When an O vacancy near the interface of SiO2 on Si(001) (model 2) (5.2 Å into the amorphous SiO2 from interface 1) is calculated with HSE06 (remark: one site in one model; shallow levels aren't counted), the stable charge across the gap of Si is 0.00 e.